With r²SCAN, we obtain for tetragonal AgHfY$_2$ (space group P4/mmm) an electrons per atom (filled shells, Y 4d) of 2.2, a band centre from the Fermi level (filled shells, Y 4d) of -1.34 eV, an electrons per atom (filled shells, Hf 5d) of 3.0, a band centre from the Fermi level (filled shells, Hf 5d) of -0.91 eV, an electrons per atom (filled shells, Ag 4d) of 9.8 and a band centre from the Fermi level (filled shells, Ag 4d) of -5.14 eV.
With r²SCAN+U, we obtain for AgCuF3 (space group P4/mmm) a nearest neighbours (Cu–F) of 1.90 Å and a nearest neighbours (Ag–F) of 2.69 Å.
With r²SCAN, we obtain for orthorhombic Li$_7$B$_{18}$Cl (space group Amm2) an electron density of states mass of 0.41 m_e, an effective density of conduction states at 300 K of 6.6e+18 per cm³, a distance to the next conduction band of 0.67 eV, a hole mass of 0.35 m_e, a hole density of states mass of 0.44 m_e and an effective density of valence states at 300 K of 7.4e+18 per cm³.
With r²SCAN, we obtain for PrFeSb3 (space group Pbcm) a Neel temperature without 4f moments of 205 K, a mean field temperature without 4f moments of 958 K, a Curie Weiss temperature without 4f moments of 356 K, a magnon bandwidth of 455 meV and a fastest magnon speed of 31 km/s.
With r²SCAN, we obtain for hexagonal Sn$_3$Y$_{10}$Te$_3$ (space group P-62m) a volume of 27.9 Å³ per atom.
With r²SCAN, we obtain for orthorhombic Nd$_2$WO$_6$ (neodymium oxytungstate) (space group P2$_1$2$_1$2$_1$) an electron density of states mass of 10 m_e, an effective density of conduction states at 300 K of 8.5e+20 per cm³, a distance to the next conduction band of 0.00 eV, a hole mass of 14 m_e, a hole density of states mass of 14 m_e and an effective density of valence states at 300 K of 1.3e+21 per cm³.
Calculations on orthorhombic Al$_2$IrSr (space group Cmcm) with r²SCAN yield a bulk modulus of 66 GPa.
With r²SCAN+U, we obtain for triclinic CuSr$_2$BaF$_8$ (space group P-1) an electrons per atom (filled shells, Ba 5p) of 5.9, a band centre from the valence band top (filled shells, Ba 5p) of -8.63 eV, an electrons per atom (filled shells, Cu 3d) of 9.1, a band centre from the valence band top (filled shells, Cu 3d) of -2.31 eV, an electrons per atom (filled shells, F 2p) of 5.8 and a band centre from the valence band top (filled shells, F 2p) of -1.56 eV.
With r²SCAN, we obtain for monoclinic RaSr$_2$OsO$_8$ (space group P2/m) an electrons per atom (filled shells, Os 5d) of 4.6, a band centre from the valence band top (filled shells, Os 5d) of -6.37 eV, an electrons per atom (filled shells, O 2p) of 4.8 and a band centre from the valence band top (filled shells, O 2p) of -2.96 eV.
Calculations on orthorhombic IrNiW$_2$ (space group Pmm2) with r²SCAN yield a unscreened plasma energy of free electrons of 5.32 eV, a least unscreened plasma energy over polarisations of 4.11 eV, a lowest plasmon of 15.17 eV, a sunlight absorbed by an opaque piece of 40 %, a daylight through a 10 nm film of 18 % and a width of hyperbolic range of 0.00 eV.
Calculations on Fr5HBr4 (space group I4/mmm) with r²SCAN+rVV10 yield a mean Bader basin volume (Fr) of 47.5 Å³, a mean Bader basin volume (H) of 28.8 Å³ and a mean Bader basin volume (Br) of 47.5 Å³.
Calculations on hexagonal GdHPo (space group P-6m2) with r²SCAN shifted to the HSE06 gap yield a refractive index at 589 nm (across c) of 3.76 and a refractive index at 589 nm (along c) of 4.04.